When a surface Ti atom (bonded to 6 O; 1.5 Å below the adsorbate-free surface's top heavy atom) beside intact adsorbed Si(nPr)Cl3 on hydroxylated anatase TiO2(001), with 4.7 terminal OH per nm² (coverage 0.78 per nm²) is calculated with r2SCAN on r2SCAN+rVV10 geometries (remark: the real surface's full reconstruction is left out; less sure, as electrons probably drifted into a level that the hole pulls down), the Ti Bader charge (core-hole state, incl. hole charge) is 2.14 e.

We ran r2SCAN on r2SCAN+rVV10 geometries on a surface Ti atom (bonded to 5 N, and to C of the adsorbate; 0.1 Å above the adsorbate-free surface's top heavy atom; one of 2 alike) beside intact adsorbed C2H2 on clean TiN(100) (surface coverage 0.86 nm⁻²) and found that its Bader atomic charge q(Ti) in the electronic ground state is 1.91 e and its Ti Bader charge (core-hole state, incl. hole charge) is 1.53 e.